Computed values

CrTe [Fm-3m], (210) surface by DFT-r2SCAN -> work function φ 4.3 eV
Heusler MnCo₂Si [Fm-3m], transition: Curie by r²SCAN linear response -> mean-field TC from linear-response exchange parameters 1565 K, Curie-Weiss temperature from linear response 1274 K, magnon bandwidth from linear-response theory 797 meV, spin-wave stiffness D from linear response 738 meV Å²; vs experimental value: Curie-Weiss temperature 1044 K, spin-wave stiffness 580 meV Å² (Heusler, 298 K)
PtCaOF₂ [Pmm2] by DFT-r2SCAN -> cell volume per atom 13 Å³/atom
perovskite lanthanum titanium trioxide [Pnma] by r²SCAN+U -> magnetic moment 0.0 μB per atom; vs experimental value: LaTiO3 (phase not stated): saturation moment per atom 0.0014 μB (polycrystal, 4.2 K, weak ferromagnet, approximate value)
K2Mn2O3 [P21/c] by r²SCAN+U -> formation enthalpy -1.8 eV/atom
Cr₄La₄O₁₁ [P2/c] by r²SCAN+U -> magnetic moment 0.0 μB per atom
ZrB₃ [C2/m] by DFT-r2SCAN -> magnetic moment 0.0 μB per atom
TiZrO₃ [Cc] by r²SCAN+U -> computed direct band gap 0.55 eV
SnAl₂ZnAs₄ [I-42m] by DFT-r2SCAN -> modulus of rigidity 40 GPa, E 100 GPa
Cr₂InBS₆ [Pnma] by r²SCAN+rVV10 -> cell volume per atom 18 Å³/atom
cubic Laves phase Fe₂Pu by DFT-r2SCAN -> bulk modulus 102 GPa
ZnPdNa [P2/m] by DFT-r2SCAN -> magnetic moment 0.0 μB per atom
WCo3B2 [R-3m] by DFT-r2SCAN -> largest atom-resolved magnetic moment 0.65 μB, Js 0.00 T, modulus of the electron spin polarization P(EF) 0.00 %, energy of the lowest non-ferromagnetic order relative to the ferromagnetic state -10 meV per magnetic atom
V₂LiOF₇ [C2/m] by r²SCAN+U+rVV10 -> largest atom-resolved magnetic moment 0.72 μB, Js 0.00 T, energy of the lowest non-ferromagnetic order relative to the ferromagnetic state -63 meV per magnetic atom
B₆S [Pmna] by diffusion Monte Carlo on cohesion (with LDA's fixed nodes, against r²SCAN+rVV10) -> diffusion Monte Carlo correction to the cohesive energy -0.26 eV/atom
FeTlO₂ [R-3c] by r²SCAN+U -> cell volume per atom 16 Å³/atom